Calculated properties

Formula & Symmetry & System & Theory & Net moment [μB/atom] & experiment \\
\hline
PdNi & R$\bar{3}$m, no. 166 & ε_[11$\bar{2}$0] = -1.5%, uniaxial & LAK & 0.58 & - \\
ScVAs2 & R-3m & +1.6% biaxial strain in the (0001) plane & DFT (PBE) & 0.43 & - \\
RuCo$_{3}$Si$_{4}$ & R3, no. 146 & sheared by +3% between the [0001] and [1$\bar{1}$00] axes & DFT (PBEsol) & 0.10 & - \\
manganese bismuthide (MnBi) & P6$_{3}$/mmc, no. 194 & - & LDA+SOC & 1.66 & saturation moment per atom 1.98 μB (low-temperature phase) \\
CoPdNi & I4mm, no. 107 & - & DFT (PBEsol) & 0.96 & - \\
MnFePtCo$_{9}$ & P3m1, no. 156 & -2% biaxial strain parallel to (0001) & DFT (PBE) & 1.68 & - \\
CrNi$_{6}$Al & P4/mmm, no. 123 & - & revPBE & 0.17 & - \\
RuMnO$_{4}$ & C2/m, no. 12 & - & r2SCAN meta-GGA & 0.50 & - \\
MoNiSi & F-43m & - & DFT-LDA & 0.36 & - \\
Ba$_{2}$GdHg$_{10}$Zn & Immm, no. 71 & - & PBE+U & 0.00 & - \\
RuNbO$_{4}$ & Cmmm, no. 65 & - & DFT (PBE) & 0.17 & - \\
CdMnTe$_{2}$ & Cm, no. 8 & under uniaxial strain of +3% in the [100] direction, other dimensions fixed & PBE+U & 0.00 & - \\
Ca$_{2}$LuVO$_{6}$ & P2$_{1}$/c, no. 14 & - & r2SCAN meta-GGA & 0.00 & - \\
Cu$_{2}$FeH$_{6}$ & Fm$\bar{3}$m, no. 225 & - & r2SCAN meta-GGA & 0.18 & - \\
ScNi$_{5}$ & P6/mmm, no. 191 & - & DFT-LDA & 0.00 & - \\
Ca$_{5}$Ni$_{2}$Sb$_{6}$ & Pbam, no. 55 & - & DFT (PBE) & 0.00 & - \\